Computed values

| compound | space group | case | functional | remark | result |
|---|---|---|---|---|---|
| NaBaNbBiO6 | F-43m | at 8 GPa | PBEsol | - | calculated band gap E_g 0.00 eV |
| PdNiTe2Se2 | P2/m | - | PET-OMat-S (machine-learned potential) | - | V/N 21.9 Å³ per atom |
| Ru3MnO8 | C2/m | (001) in-plane biaxial strain of +3% | PBE | - | unit-cell edge length a 9.295 Å; cell length b 6.280 Å; c 4.329 Å; D_calc 6.390 g/cm^3; average nearest-neighbor distance 1.945 Å; shortest center-to-vertex distance in the O coordination polyhedron 1.930 Å |
| YSc2In3N6 | I4mm | - | PET-OMAD-S (machine-learned potential) | - | B_0 177 GPa |
| Ni2AgSn | Fm-3m | - | LDA | without LO-TO splitting | maximum zone-center phonon frequency (no LO-TO splitting) 215 cm-1 |
| ZnAl2P2I2 | C2 | - | PBE | - | effective mass of electrons 0.46 m_e |
| AgInSn | F-43m | - | PET-MAD-S 1.6 (machine-learned potential) | without LO-TO splitting | maximum zone-center phonon frequency (no LO-TO splitting) 131 cm-1 |
| CrTiHfN3 | Imm2 | +2% biaxial strain parallel to (001), zero out-of-plane strain | rSCAN | - | net magnetization 0.37 Bohr magnetons per atom |